Computed values

PBEsol on HSE06 geometries predicts that a vacancy of Al in α-Al2O3 (R-3c) (charge 0, spin 3/2, about C3 symmetry, nucleus: Al with 6 O at 1.85 to 1.97 Å, 4.0 Å from the atom with the most spin, mean of 3 alike) (remark: the ground state is unsure) has an aluminum-27 nuclear quadrupole coupling eQV_zz/h of 2.47 MHz and a Voronoi spin population of the atom of 0.007 electrons.